When rearranged bare monoclinic ZrO2(001) after replacement of 11.2 O/nm² with 2 F each (1.07 nm² cell) is calculated with r2SCAN+rVV10 (remark: a rebuilt layer, which a real surface needn't reach), the number of broken back bonds in the cell is 12.